DFT results

Crystal, Space group, System, Functional, Remark, Result, lab value
Lu2O2Se, No. 139, N substitutional on O, "the study of a defect (r2SCAN+rVV10, against HSE06's band edges, with one trapped carrier's self-interaction removed)", -, defect formation energy at mid-gap under the most favorable growth conditions 1.25 eV, -
(210)-oriented Pa3Ge surface, No. 121, -, r2SCAN, -, surface energy γ 1.45 J/m2, -
RaTiN2, P4/nmm, -, r2SCAN+rVV10, -, formation energy per atom -1.47 eV atom⁻¹, -
RbBiF4, No. 166, -, r2SCAN+U, -, volumetric mass density 5.61 g/cm³; energy above the lowest-energy combination of other phases 30 meV/atom, RbBiF4 (Fm-3m): density = 6.3 g/cm³
Ca15Sc(BO3)(SeO3)15, P1, -, r2SCANh, -, volume 13.9 Å³ per atom, -
LaNiO3, R-3, -, HSE06, the magnetic order is undecided, net magnetization 0.00 μ_B/atom, -
Hf2TaC3, C2/m, -, r2SCAN, -, formation energy per atom -0.99 eV atom⁻¹, -
BaSrSF2, No. 156, -, an estimate of Ce³⁺'s light (r2SCAN+U ΔSCF and a learned potential's force constants), -, "Ce(III) luminescence Stokes shift (est.) 0.24 eV; est. emission FWHM per band (Ce³⁺ doublet, 300 K) 193 meV", -
Ca9Re10O40, No. 82, -, r2SCAN, the magnetic order is undecided, highest magnetic moment on any atom 0.33 μ_B; μ_0M_s 0.09 T; abs(P(E_F)) 100 %; energy change from FM to the most stable non-FM ordering -1 meV per magnetic atom, -
(10-10)-oriented Ti2AlC MAX phase surface, No. 194, -, r2SCAN, -, work function 4.06 eV, -
Bi5GaSi6O21, No. 1, -, B3LYP, -, formation energy per atom -2.24 eV atom⁻¹, -
AlTi4Ge2AsO16, Cmmm, -, r2SCAN+rVV10, -, net magnetization 0.00 μ_B/atom, -